Formula  Theory  Remark  E_act vs. separately adsorbed reactants [eV]
reaction Ru(CH3)Cp(CO)2* + O* → Ru(CH3)Cp(CO)* + CO2* on Ru(0001)  r2SCAN+rVV10//rev-vdW-DF2  the same calculation in rev-vdW-DF2 missed its lab check; a lower path, on which other bonds change too, may exist  1.94
*CH3CCHC(CH2)O + *O → *CH2CCHC(CH2)O + *OH on Mo(110)  RPBE//rev-vdW-DF2  -  1.57
*CH2C(O)CCO + *O → *CHC(O)CCO + *OH on Ir(211)  optB88-vdW//rev-vdW-DF2  the same calculation in rev-vdW-DF2 missed its lab check  1.85
reaction of adsorbed cyclo[CCH(O)CHCHCHCH2] with adsorbed O to adsorbed cyclo[CCH(O)CHCHCHCH] and OH on Rh(211)  optB88-vdW//rev-vdW-DF2  the same calculation in rev-vdW-DF2 missed its lab check  1.42